DFT results

Task: estimate the r2SCAN+rVV10 result for the band of the O-H stretch of weakly hydrogen-bonded OH bonded to Si (the lower in wavenumber of 2 such; one mode per cell) at the reacting site after the step O-H* + HfCp2Me2 → O-Hf(C5H5)2Me* + CH4 on α-cristobalite SiO₂(101) surface with 4.9 single silanol groups per nm² (1.6 nm² per periodic cell) (remark: not checked against measurements; the product may have lower forms).
Answer: infrared intensity (per cell, field normal to the surface) 170 km/mol

Task: estimate the r2SCAN+rVV10 result for the band of the wag of CH2 bonded to C and N (mixed with the umbrella of CH3 bonded to C; 2 modes per cell) at the reacting site before the step N-Hf(NH2)(NEtMe)2* + NH3 → N-Hf(NH2)2(NEtMe)* + HNEtMe (earlier: Hf(NEtMe)4 binds at N-H and loses NEtMe as HNEtMe, then NH3 replaces the grafted group's NEtMe with NH2, releasing HNEtMe) on (0001) surface of β-Si₃N₄ bearing 6.0 NH₂ and 6.0 NH per square nanometer (1.5 nm² per periodic cell) (remark: not checked against measurements).
Answer: infrared intensity (per cell, field normal to the surface) 1.4 km/mol